{"compound": "SnWS₄", "space_group": "I4̄", "method": "MACE-MPA-0 (machine-learned potential)", "lowest q = 0 optical phonon frequency ν_opt (minus sign if imaginary) [cm-1]": -32.40}
{"compound": "Ge₂SiN₄", "space_group": "P2₁/m", "method": "HSE06@PBE", "calculated electronic band gap [eV]": 4.2}
{"compound": "Sc3InGaN5", "space_group": "Cm", "system": "+2.4% biaxial strain in the (001) plane", "method": "PET-OMat-S (machine-learned potential)", "strain-induced change in total energy [meV atom⁻¹]": 12.22, "mean biaxial stress (tension positive) [GPa]": 6.452}
{"compound": "CoPtSi", "space_group": "F4̄3m", "method": "GGA-PBEsol", "volume per atom [Å³/atom]": 14}